DFT results

ωB97M-V//r2SCAN+rVV10 predicts that the reaction C2H3O2* + NH3 → AcOH + NH2* at a full inhibitor layer of acetic acid (bound by AcOH + OH* → C2H3O2* + H2O; 3.4 per nm²) on a-SiO₂ slab with 4.1 surface OH per nm² (lateral cell area: 1.45 nm²) (remark: r2SCAN+rVV10 missed its lab check on layers' densities and losses; a higher saddle may lie on the way; one patch of a glass that a learned potential made; the slab has a lower form) has an activation barrier from the adsorbed state of 0.85 eV and an apparent barrier (transition state vs. separated reactants) of 0.37 eV.
r2SCAN+rVV10 gives the reaction SiHCl3(g) → SiHCl2* + Cl* (dissociative adsorption) at two neighbouring atoms of a step's edge (bare Si and bare Si) on stepped Si(001)-(2×1) with nonrebonded SB steps, H-terminated except at the reaction site (4.73 nm² slab cell) (remark: this method missed its lab check on barriers; a higher saddle may lie on the way; a spin crossing wasn't calculated) an activation energy from the adsorbed state of 0.63 eV, an apparent activation energy (TS relative to the separated reactants) of 0.25 eV, a reverse barrier of 2.58 eV and a maximum uphill energy along the reaction pathway, from any state to any later one of 0.63 eV.